First-principles data

Within PBEsol, ReLi4Cs2O6 (space group P-3m1) (remark: without LO-TO splitting) is found to have a highest zone-center phonon frequency of 742 cm-1.

Within r2SCAN+D3(BJ), C3H12GaN (space group R3m) (at 4 GPa) (remark: without LO-TO splitting) is found to have a highest zone-center phonon frequency of 3153 cm-1.